DFT results

Crystal  Symmetry  System  Theory  Result
Cu3Ti  Pm-3m  -  DFT-PBEsol  volume 12.8 Å³/atom
C10H8Cl2AgI2N2  P-1  -  r2SCAN+D3(BJ)-ATM  volume 13.8 Å³/atom
HLi2PSe4  P1  -  PBEsol+D3(BJ)  electron effective mass 1.22 m_e
Mg6Cd2Zn4Te3Se9  Pm  -  DFT-r2SCAN  onset of strong absorption (10 per μm) 3.239 eV; reflectance at 589 nm 19.67 %; refractive index at 589 nm 2.590; extinction coefficient at 589 nm 0.092; refractive index at 193 nm 2.217; extinction coefficient at 193 nm 1.936
Cu2LuO2ScSe2  P4mm  -  DFT-HSE06  calculated band gap 2.27 eV
Al3NiPtRh  P4mm  +2.4% axial strain in the [110] direction  v2-sregTM  density of states within about 0.2 eV of the Fermi level 0.443 states/eV per atom
Co5Ir  P-62m  applied [1-100]–[0001] shear of +3.6%  DFT-r2SCAN  calculated band gap 0.00 eV
Ce2CoRuSi2  P-4m2  -  PBEsol+SOC  density of states within about 0.2 eV of the Fermi level 1.738 states/eV per atom; largest spin moment on one atom 0.573 μB; largest orbital moment on one atom, in size 0.335 μB
neptunium disilicide  C2/c  -  rMS-RPBEl  density of states within about 0.4 eV of the Fermi level 1.791 states/eV per atom; largest spin moment on one atom 3.588 μB
AlCr2NaO8  C2/m  -  DFT-PBEsol  volume 13.0 Å³/atom
PdNi6  R-3m  -  DFT-r2SCAN  density 9.598 g/cm³; mean distance to the nearest neighbour 2.458 Å; lattice constant a 2.537 Å; lattice constant c 42.69 Å; mean distance from the Pd site to its 12 nearest neighbours 2.592 Å
MnFe3Co3Ni  P4mm  -  DFT-r2SCAN  magnetic moment 2.32 μB/atom